Relaxed structures from a DFT study of Be on Ga's site at the threading screw (c-type) dislocation in GaN (P63mc)

They can include metastable forms and reference structures, such as a clean host or a free molecule. Learned potentials proposed many of the starting structures, and made any amorphous part.

The defect in the dipole's cell (BeGa335N336, charge -1), relaxed in r2SCAN:
672
Lattice="17.5781 -19.2567 2.5678 20.6375 19.2567 -2.5087 0 0 10.3674" pbc="T T T"
N 15.385 13.307 -1.396
N 16.965 10.54 -1.337
N 23.313 10.562 -1.303
N 24.895 13.328 -1.29
N 20.139 10.554 -1.242
N 18.546 13.315 -1.187
N 21.721 13.325 -1.159
N 23.288 16.094 -0.989
Ga 13.753 8.71 -0.916
Ga 26.523 8.724 -0.889
N 20.108 16.086 -0.947
Ga 15.344 11.473 -0.803
Ga 15.345 5.957 -0.656
Ga 24.925 5.982 -0.679
Ga 16.94 8.713 -0.682
Ga 23.33 8.727 -0.667
Ga 24.925 11.475 -0.732
Ga 20.134 8.721 -0.596
Ga 18.532 11.466 -0.618
Ga 21.729 11.472 -0.596
Ga 16.925 14.215 -0.575
Ga 18.541 5.969 -0.507
Ga 21.734 5.979 -0.511
Ga 20.12 14.215 -0.46
Ga 23.317 14.222 -0.508
Ga 16.954 3.217 -0.324
Ga 20.145 3.227 -0.275
Ga 23.328 3.242 -0.343
N 4.245 3.239 -0.249
Ga 18.495 16.952 -0.241
Ga 21.692 16.963 -0.224
Ga 12.197 0.464 0.023
Ga 15.386 0.469 -0.005
Ga 18.57 0.472 0.007
Ga 21.743 0.483 0.016
Ga 24.889 0.512 -0.009
N 32.805 3.204 0
N 7.493 3.231 0.061
N 9.262 0.388 0.236
Ga 2.627 2.286 0.233
Ga 23.391 -2.264 0.383
Ga 34.444 2.235 0.38
Ga 5.825 2.287 0.355
N 28.249 -3.174 0.492
Ga 13.826 -2.283 0.483
N 9.052 5.953 0.504
N 31.229 5.959 0.47
Ga 26.575 -2.242 0.61
Ga 31.252 2.208 0.632
N 29.584 3.199 0.634
N 10.621 8.709 0.697
N 29.657 8.727 0.734
Ga 24.988 -5.013 0.783
N 8.948 -3.147 0.777
N 10.738 3.217 0.811
Ga 32.866 5.001 0.846
N 7.43 -5.927 0.92
Ga 12.244 -5.025 0.909
Ga 10.633 -2.244 0.939
Ga 9.049 2.388 0.875
Ga 7.394 5.035 0.874
N 28.067 5.959 0.926
N 31.396 -3.159 1.029
N 12.222 5.949 0.974
N 13.794 8.702 1.041
Ga 10.65 -7.774 1.141
Ga 26.575 -7.776 1.08
N 26.488 8.728 1.067
Ga 28.162 -4.999 1.186
Ga 8.989 7.786 1.151
N 15.391 11.448 1.154
N 24.901 11.495 1.224
N 5.811 -3.164 1.317
N 26.498 3.171 1.335
Ga 29.714 5.004 1.306
N 15.372 5.924 1.302
N 24.905 5.953 1.277
N 16.964 8.692 1.273
N 23.315 8.721 1.287
N 18.554 11.467 1.336
Ga 29.747 -7.775 1.445
Ga 9.062 -4.986 1.363
N 13.8 3.14 1.441
Ga 10.583 5.029 1.393
N 18.552 5.936 1.449
N 21.731 5.949 1.444
N 20.139 8.709 1.358
N 21.726 11.481 1.357
N 16.974 14.229 1.382
N 23.308 14.252 1.447
Ga 7.478 -7.774 1.497
N 34.512 -3.169 1.516
Ga 29.782 -2.23 1.489
Ga 12.165 7.794 1.538
Ga 28.116 7.794 1.542
N 20.137 14.238 1.494
Ga 31.333 -4.985 1.627
N 16.972 3.168 1.634
N 23.334 3.183 1.614
Ga 13.758 10.546 1.647
N 7.161 -0.371 1.666
N 28.256 0.349 1.713
N 20.154 3.181 1.681
Ga 26.523 10.562 1.715
N 18.54 16.992 1.714
N 21.708 17.001 1.731
Ga 5.874 -5.032 1.785
N 4.161 -0.39 1.808
Ga 28.132 2.282 1.829
Ga 26.533 5.048 1.811
Ga 15.346 7.79 1.841
Ga 24.931 7.807 1.847
Ga 15.357 13.271 1.839
Ga 7.393 -2.253 1.891
N 1.017 -0.409 1.855
N 32.866 -0.38 1.862
N 36.058 -0.413 1.923
Ga 13.752 5.033 1.871
Ga 16.946 10.537 1.893
Ga 23.332 10.56 1.927
Ga 24.926 13.317 1.937
N 29.547 -0.293 2.036
N 12.251 0.292 1.979
N 15.414 0.396 1.951
N 18.59 0.42 1.964
N 21.776 0.426 1.973
N 24.981 0.414 1.955
Ga 18.542 7.797 1.999
Ga 21.737 7.806 2.001
Ga 20.136 10.551 1.989
Ga 18.534 13.294 2.04
Ga 32.862 -2.316 2.116
Ga 12.23 2.222 2.057
Ga 16.95 5.046 2.1
Ga 23.339 5.059 2.083
Ga 21.728 13.304 2.069
Ga 4.242 -2.28 2.189
N 2.617 2.351 2.189
Ga 20.145 5.054 2.164
Ga 23.314 16.058 2.238
N 15.387 -16.041 2.306
N 18.604 -16.027 2.252
N 17.017 -2.336 2.281
N 20.21 -2.325 2.264
N 23.414 -2.322 2.343
Ga 8.804 0.345 2.31
Ga 15.381 2.291 2.32
Ga 24.945 2.311 2.281
N 34.438 2.332 2.342
N 5.803 2.381 2.305
Ga 20.115 16.043 2.282
N 13.837 -2.361 2.436
Ga 18.565 2.302 2.399
Ga 21.754 2.309 2.397
N 16.996 -13.296 2.503
N 20.209 -13.286 2.512
N 18.614 -5.071 2.487
N 21.813 -5.062 2.535
N 18.606 -10.552 2.607
N 17.01 -7.815 2.631
N 20.213 -7.807 2.618
N 15.419 -5.081 2.586
N 26.648 -2.34 2.592
Ga 2.593 0.46 2.59
Ga 5.713 0.474 2.586
N 31.226 2.416 2.631
N 13.786 -13.299 2.652
N 23.424 -13.288 2.693
N 15.401 -10.557 2.684
N 21.815 -10.546 2.685
N 25.013 -5.049 2.74
Ga 17.008 -0.452 2.702
Ga 20.187 -0.444 2.704
Ga 23.379 -0.432 2.73
Ga 26.591 -0.43 2.75
Ga 34.46 0.423 2.688
Ga 37.641 0.446 2.667
Ga 31.362 0.532 2.685
Ga 17.005 -16.983 2.801
N 13.812 -7.818 2.795
N 23.415 -7.799 2.757
Ga 13.846 -0.458 2.755
N 8.963 2.271 2.83
N 7.423 5.063 2.828
N 32.846 5.071 2.802
N 12.199 -10.542 2.908
N 25.017 -10.548 2.918
N 12.232 -5.092 2.861
N 10.679 -2.421 2.9
N 26.605 -7.795 3.037
Ga 18.619 -3.201 2.98
Ga 21.809 -3.188 3.016
Ga 4.198 3.212 2.977
Ga 15.41 -14.241 3.123
Ga 18.603 -14.226 3.06
Ga 21.792 -14.22 3.148
N 10.61 -7.774 3.098
N 28.205 -5.062 3.144
Ga 15.445 -3.21 3.068
Ga 10.716 -0.534 3.108
N 9.036 7.772 3.11
Ga 17.013 -11.478 3.237
Ga 20.202 -11.467 3.241
Ga 17.029 -5.963 3.205
Ga 20.213 -5.951 3.183
Ga 25.012 -3.164 3.189
Ga 32.868 3.185 3.22
Ga 15.43 -8.725 3.342
Ga 18.615 -8.715 3.257
Ga 21.801 -8.705 3.324
Ga 23.398 -5.939 3.312
N 9.011 -4.993 3.325
Ga 7.376 3.182 3.273
N 29.633 5.027 3.267
Ga 13.825 -11.481 3.386
Ga 23.386 -11.465 3.404
N 29.789 -7.794 3.403
Ga 13.854 -5.977 3.384
Ga 12.302 -3.241 3.365
N 29.943 -2.492 3.448
N 10.629 4.975 3.355
Ga 24.981 -8.706 3.539
N 7.434 -7.757 3.455
N 12.207 7.758 3.497
N 28.069 7.791 3.499
Ga 12.239 -8.711 3.569
Ga 26.567 -5.945 3.608
N 31.422 -5.078 3.6
N 13.794 10.535 3.603
Ga 10.65 -11.477 3.678
Ga 10.655 -5.937 3.727
N 5.845 -4.981 3.744
Ga 28.209 -3.23 3.7
Ga 8.982 5.933 3.729
Ga 31.289 5.936 3.695
N 26.488 10.562 3.671
N 7.428 -2.172 3.85
N 27.958 2.245 3.786
N 13.797 4.989 3.829
N 26.463 5.039 3.767
N 15.377 7.768 3.797
N 24.897 7.801 3.801
N 16.964 10.542 3.847
N 15.372 13.313 3.795
Ga 9.063 -8.7 3.9
Ga 28.158 -8.703 3.871
Ga 29.634 3.198 3.867
Ga 10.579 8.713 3.926
N 20.138 10.555 3.942
N 23.313 10.563 3.881
N 24.895 13.328 3.893
Ga 29.767 -5.954 4.027
Ga 9.078 -3.167 3.982
N 12.242 2.179 4.003
Ga 10.567 3.144 4.004
N 23.305 5.04 4.037
N 18.552 7.784 3.952
N 21.725 7.796 3.955
Ga 29.703 8.714 3.96
N 18.544 13.317 3.993
N 21.719 13.325 4.024
Ga 7.477 -5.933 4.147
N 32.981 -2.266 4.08
N 4.252 -2.233 4.145
Ga 29.727 -0.722 4.103
N 16.967 5.015 4.054
N 20.139 5.03 4.117
N 24.873 2.283 4.232
Ga 12.156 5.941 4.201
Ga 28.11 5.964 4.154
N 20.104 16.086 4.238
N 23.286 16.094 4.195
N 15.383 2.249 4.274
Ga 13.752 8.712 4.269
Ga 26.523 8.724 4.295
Ga 31.39 -3.31 4.389
N 18.559 2.267 4.353
N 21.727 2.277 4.351
Ga 15.344 11.472 4.388
Ga 5.892 -3.176 4.541
N 2.64 0.5 4.544
N 5.846 0.535 4.519
Ga 15.345 5.957 4.528
Ga 24.925 5.983 4.505
Ga 16.939 8.714 4.503
Ga 23.33 8.727 4.517
Ga 24.924 11.475 4.452
N 31.305 0.405 4.645
N 34.481 0.472 4.645
N 37.665 0.488 4.622
Ga 26.512 3.245 4.561
Ga 20.134 8.722 4.587
Ga 18.532 11.467 4.567
Ga 21.728 11.472 4.588
Ga 16.926 14.219 4.612
Ga 34.502 -3.223 4.749
N 13.777 -0.507 4.711
N 16.978 -0.49 4.657
N 20.159 -0.481 4.659
N 23.316 -0.478 4.683
N 26.402 -0.481 4.71
Ga 13.744 3.205 4.663
Ga 18.541 5.969 4.677
Ga 21.733 5.98 4.673
Ga 20.118 14.215 4.725
Ga 23.316 14.222 4.675
N 17.001 -16.92 4.759
Ga 23.328 3.242 4.84
N 18.602 -3.226 4.935
Ga 7.504 -0.403 4.904
Ga 28.02 0.49 4.924
N 4.246 3.24 4.935
Ga 16.954 3.217 4.86
Ga 20.145 3.227 4.908
Ga 18.489 16.953 4.946
N 18.603 -14.177 5.015
N 15.394 -3.232 5.025
N 21.81 -3.221 4.973
Ga 4.252 -0.449 5.041
Ga 21.689 16.963 4.961
N 15.402 -14.188 5.08
N 21.801 -14.166 5.102
N 20.216 -5.963 5.138
N 25.024 -3.215 5.15
Ga 1.047 -0.463 5.083
Ga 32.879 -0.529 5.093
Ga 36.073 -0.481 5.148
N 10.464 -0.405 5.089
N 17.006 -11.447 5.191
N 20.21 -11.439 5.194
N 18.611 -8.705 5.211
N 17.008 -5.968 5.159
Ga 12.197 0.464 5.206
Ga 15.386 0.469 5.178
Ga 18.57 0.472 5.191
Ga 21.742 0.483 5.2
Ga 24.886 0.512 5.176
N 7.494 3.233 5.245
N 32.804 3.202 5.183
N 13.804 -11.449 5.341
N 15.406 -8.708 5.296
N 21.818 -8.703 5.279
N 13.798 -5.965 5.341
N 23.425 -5.961 5.269
N 12.168 -3.206 5.329
N 23.413 -11.446 5.358
N 9.262 0.389 5.42
Ga 2.628 2.286 5.417
Ga 15.406 -16.072 5.53
Ga 18.594 -16.055 5.479
N 12.2 -8.705 5.526
N 25.021 -8.713 5.496
Ga 17.01 -2.283 5.509
Ga 20.2 -2.278 5.491
Ga 5.826 2.288 5.539
N 10.608 -11.468 5.636
N 26.628 -5.951 5.566
Ga 23.393 -2.264 5.569
Ga 34.449 2.244 5.566
Ga 17.007 -13.309 5.731
Ga 20.192 -13.297 5.74
N 10.592 -5.937 5.687
Ga 18.614 -5.035 5.716
N 28.265 -3.164 5.662
Ga 13.826 -2.283 5.667
N 9.053 5.957 5.689
N 31.228 5.959 5.654
Ga 18.607 -10.547 5.837
N 28.206 -8.718 5.829
Ga 20.207 -7.787 5.848
Ga 15.428 -5.039 5.815
Ga 21.805 -5.027 5.764
Ga 26.581 -2.243 5.805
Ga 31.25 2.214 5.819
N 29.581 3.198 5.816
Ga 13.828 -13.311 5.878
Ga 23.377 -13.299 5.919
Ga 15.422 -10.553 5.913
Ga 21.795 -10.541 5.914
N 9.021 -8.702 5.857
Ga 17.02 -7.794 5.861
N 10.625 8.718 5.882
N 29.657 8.727 5.917
Ga 13.833 -7.795 6.025
Ga 23.396 -7.782 5.986
N 29.809 -5.939 5.988
Ga 24.99 -5.012 5.969
N 8.948 -3.147 5.961
N 10.738 3.218 5.995
Ga 32.866 5.002 6.03
Ga 12.238 -10.552 6.135
Ga 24.983 -10.547 6.146
N 7.43 -5.927 6.104
Ga 12.244 -5.025 6.092
Ga 10.633 -2.244 6.123
Ga 9.05 2.389 6.059
Ga 7.395 5.037 6.058
N 28.067 5.959 6.109
N 12.222 5.952 6.158
N 13.795 8.709 6.225
Ga 10.65 -7.774 6.324
Ga 26.577 -7.772 6.266
N 31.378 -3.162 6.308
Ga 8.993 7.791 6.335
N 26.488 8.728 6.25
N 15.388 11.47 6.339
Ga 28.169 -4.987 6.369
N 24.901 11.495 6.408
Ga 9.062 -4.986 6.547
N 5.811 -3.164 6.501
N 26.498 3.169 6.519
Ga 29.713 5.004 6.489
N 15.372 5.927 6.485
N 24.905 5.953 6.46
N 16.963 8.699 6.457
N 20.139 8.709 6.541
N 23.315 8.721 6.471
N 18.554 11.469 6.52
N 21.726 11.481 6.541
Ga 29.75 -7.765 6.633
N 13.8 3.141 6.625
Ga 10.584 5.031 6.577
N 18.551 5.939 6.632
N 21.731 5.949 6.628
N 16.984 14.231 6.56
N 23.308 14.252 6.63
Ga 7.478 -7.774 6.681
N 34.494 -3.162 6.706
Ga 12.167 7.799 6.722
Ga 28.116 7.794 6.726
N 20.138 14.238 6.678
Ga 29.762 -2.219 6.777
N 7.161 -0.371 6.849
N 16.972 3.169 6.817
N 23.334 3.184 6.798
Ga 13.761 10.558 6.83
Ga 31.335 -4.999 6.924
N 28.253 0.345 6.906
N 20.154 3.182 6.865
Ga 26.523 10.562 6.899
N 18.523 16.989 6.898
N 21.702 17 6.915
Ga 5.874 -5.032 6.969
N 1.016 -0.409 7.039
N 4.16 -0.39 6.992
Ga 28.131 2.281 7.018
Ga 26.532 5.048 6.995
Ga 15.346 7.794 7.025
Ga 24.931 7.807 7.03
Ga 15.342 13.317 7.015
Ga 7.392 -2.253 7.075
N 32.858 -0.387 7.064
N 36.057 -0.412 7.106
N 15.414 0.397 7.135
N 18.59 0.42 7.147
N 24.98 0.414 7.14
Ga 13.752 5.035 7.054
Ga 16.94 10.549 7.076
Ga 23.332 10.56 7.11
Ga 24.926 13.318 7.121
N 29.539 -0.298 7.249
N 12.251 0.292 7.162
N 21.777 0.426 7.157
Ga 12.23 2.223 7.241
Ga 18.54 7.8 7.182
Ga 21.737 7.807 7.185
Ga 20.135 10.552 7.172
Ga 18.532 13.296 7.225
Ga 16.949 5.047 7.283
Ga 20.145 5.055 7.348
Ga 23.339 5.059 7.267
Ga 21.728 13.305 7.253
N 18.606 -16.026 7.435
Ga 4.241 -2.28 7.373
N 20.212 -2.326 7.448
Ga 32.848 -2.318 7.395
N 2.617 2.35 7.373
Ga 23.311 16.058 7.421
N 15.39 -16.037 7.488
N 17.018 -2.336 7.464
N 23.42 -2.323 7.528
Ga 8.804 0.345 7.494
Ga 15.382 2.291 7.504
Ga 24.944 2.311 7.464
N 34.437 2.334 7.526
N 5.803 2.38 7.488
Ga 20.103 16.044 7.464
N 13.837 -2.36 7.619
Ga 18.565 2.303 7.583
Ga 21.754 2.31 7.58
N 16.997 -13.294 7.686
N 20.21 -13.286 7.695
N 18.615 -5.071 7.67
N 21.816 -5.062 7.719
N 13.786 -13.299 7.836
N 18.607 -10.551 7.791
N 17.011 -7.815 7.815
N 20.214 -7.807 7.802
N 15.419 -5.081 7.769
N 26.665 -2.339 7.776
Ga 2.592 0.46 7.774
Ga 5.713 0.474 7.77
N 31.224 2.419 7.813
N 23.425 -13.287 7.877
N 15.401 -10.557 7.868
N 21.816 -10.545 7.869
N 23.417 -7.798 7.941
N 25.018 -5.048 7.924
Ga 13.846 -0.458 7.938
Ga 17.008 -0.452 7.886
Ga 20.187 -0.444 7.888
Ga 23.38 -0.432 7.914
Ga 26.59 -0.435 7.935
Ga 34.459 0.426 7.875
Ga 37.64 0.446 7.852
Ga 31.345 0.535 7.879
Ga 17.008 -16.981 7.985
N 13.812 -7.818 7.979
N 12.233 -5.092 8.045
N 8.963 2.271 8.014
N 7.423 5.062 8.012
N 32.846 5.071 7.986
N 12.199 -10.543 8.092
N 25.019 -10.546 8.102
N 10.679 -2.421 8.083
Ga 18.604 -14.226 8.244
N 26.609 -7.789 8.222
Ga 18.62 -3.201 8.163
Ga 21.813 -3.188 8.199
Ga 4.198 3.212 8.161
Ga 15.412 -14.239 8.308
Ga 21.793 -14.219 8.332
N 10.61 -7.774 8.282
N 28.22 -5.055 8.327
Ga 15.445 -3.21 8.252
Ga 10.716 -0.534 8.292
N 9.035 7.771 8.293
Ga 17.014 -11.477 8.42
Ga 20.202 -11.466 8.424
Ga 18.616 -8.714 8.441
Ga 17.03 -5.962 8.388
Ga 20.214 -5.95 8.367
Ga 25.028 -3.162 8.372
Ga 32.867 3.186 8.406
Ga 15.43 -8.725 8.525
Ga 21.802 -8.704 8.508
Ga 23.402 -5.937 8.495
N 9.011 -4.993 8.508
Ga 12.302 -3.241 8.549
Ga 7.376 3.182 8.456
N 10.629 4.975 8.539
N 29.633 5.028 8.451
Ga 13.825 -11.481 8.569
Ga 23.388 -11.463 8.587
N 7.434 -7.757 8.639
N 29.799 -7.769 8.59
Ga 13.854 -5.977 8.568
Ga 24.985 -8.702 8.723
N 30.059 -2.52 8.72
N 12.207 7.757 8.68
N 28.069 7.791 8.683
Ga 12.239 -8.711 8.753
Ga 26.581 -5.936 8.79
N 13.795 10.533 8.786
Ga 10.65 -11.478 8.862
Ga 10.655 -5.937 8.91
N 5.845 -4.981 8.928
N 31.43 -4.955 8.864
Ga 28.301 -3.238 8.918
Ga 8.981 5.932 8.912
Ga 31.289 5.936 8.879
N 26.489 10.562 8.855
N 7.427 -2.173 9.034
N 27.962 2.243 8.972
N 13.797 4.989 9.012
N 26.464 5.037 8.95
N 15.378 7.767 8.98
N 24.897 7.801 8.985
Ga 9.063 -8.701 9.084
Ga 28.168 -8.689 9.053
Ga 29.635 3.2 9.054
N 18.552 7.783 9.135
N 21.725 7.796 9.138
Ga 10.578 8.71 9.107
Ga 29.703 8.714 9.144
Ga 29.806 -5.911 9.22
Ga 9.077 -3.166 9.165
N 12.243 2.179 9.186
Ga 10.567 3.143 9.187
N 16.967 5.015 9.238
N 23.306 5.039 9.22
Ga 7.477 -5.933 9.33
N 32.891 -2.324 9.314
N 4.25 -2.234 9.329
Ga 29.771 -0.756 9.344
N 20.139 5.029 9.301
Ga 28.11 5.964 9.338
N 24.874 2.282 9.416
Ga 12.156 5.94 9.385
N 15.383 2.249 9.458
N 18.559 2.267 9.537
N 21.728 2.277 9.534
Be 31.429 -3.266 9.587
Ga 5.89 -3.176 9.725
N 2.638 0.499 9.727
N 5.845 0.535 9.703
Ga 26.514 3.243 9.746
N 16.978 -0.489 9.841
N 20.16 -0.481 9.842
N 31.312 0.428 9.836
N 34.474 0.463 9.827
N 37.662 0.486 9.806
Ga 13.744 3.204 9.847
N 17.001 -16.921 9.943
Ga 34.462 -3.223 9.921
N 13.777 -0.507 9.895
N 23.317 -0.477 9.867
N 26.407 -0.48 9.894
N 18.602 -3.226 10.119
Ga 7.503 -0.403 10.088
Ga 28.035 0.481 10.095
N 18.603 -14.177 10.198
N 15.394 -3.232 10.209
N 21.808 -3.221 10.156
Ga 32.864 -0.561 10.249
Ga 4.251 -0.45 10.224
N 15.402 -14.188 10.264
N 21.801 -14.167 10.286
N 17.007 -5.968 10.343
N 20.215 -5.963 10.322
N 25.02 -3.215 10.333
Ga 1.044 -0.464 10.267
Ga 36.066 -0.485 10.33
N 10.464 -0.405 10.273
N 17.006 -11.447 10.375
N 20.209 -11.439 10.378
N 18.611 -8.705 10.395
N 13.804 -11.449 10.525
N 23.413 -11.447 10.542
N 15.405 -8.708 10.48
N 21.818 -8.703 10.462
N 13.797 -5.965 10.525
N 23.423 -5.961 10.452
N 12.168 -3.206 10.513
Ga 15.406 -16.072 10.715
Ga 18.594 -16.055 10.663
N 12.2 -8.705 10.71
N 25.02 -8.714 10.68
N 26.624 -5.954 10.749
Ga 17.01 -2.283 10.693
Ga 20.2 -2.278 10.674
N 10.608 -11.468 10.819
Ga 17.007 -13.309 10.915
Ga 20.192 -13.297 10.924
N 10.592 -5.937 10.87
Ga 18.614 -5.035 10.899
Ga 21.804 -5.027 10.947
Ga 18.607 -10.547 11.02
N 9.021 -8.702 11.041
N 28.204 -8.722 11.011
Ga 17.02 -7.794 11.045
Ga 20.207 -7.787 11.031
Ga 15.428 -5.039 10.999
Ga 13.828 -13.311 11.062
Ga 23.377 -13.3 11.102
Ga 15.422 -10.553 11.097
Ga 21.795 -10.541 11.098
Ga 13.833 -7.795 11.209
Ga 23.396 -7.782 11.169
N 29.795 -5.953 11.174
Ga 12.238 -10.552 11.319
Ga 24.983 -10.548 11.329
